Calculated properties

## CuCrZrS4 in P2/m
r2SCAN results
Curie Weiss temperature: 49 K
fastest magnon speed: 4.7 km/s

## MoCrNiRu in Pmmm, orthorhombic
r2SCAN results
Curie Weiss temperature: 482 K
fastest magnon speed: 32 km/s
slowest magnon speed: 16 km/s

## CrRh2Pd in P4/mmm, tetragonal
r2SCAN results
Curie Weiss temperature: -510 K

## orthorhombic La3Ni2O7 in Cmcm, orthorhombic
r2SCAN results
Curie Weiss temperature: 192 K